When trigonal TiNb2S2Se4 (#156) is calculated with r2SCAN+D3(BJ), the reflectance at 589 nm is 29.77 %, the refractive index at 589 nm is 3.281, the extinction coefficient at 589 nm is 0.599, the refractive index at 193 nm is 1.415 and the extinction coefficient at 193 nm is 2.068.